Computed values

crystal	space group	case	theory	result
Ga₃Al₃P₅As	No. 1	-	DFT-HSE06	transverse speed of sound in a polycrystal 3.896 km/s; elastic Debye temperature 467.7 K
BaMgBiF	P4/nmm	(100) surface, 13.9 Å film	HISS+SOC	ionization potential 3.4 eV
Sr2Cu	I4/mmm	(110) surface, 8.0 Å film	DFT (LDA)	density of states within about 0.2 eV of the Fermi level 1.076 states/eV per atom
ordered Hf₀.₅Zr₀.₅Re₂	No. 186	-	PET-MAD-S 1.6 (machine-learned potential)	transverse speed of sound in a polycrystal 1.580 km/s; elastic Debye temperature 205.7 K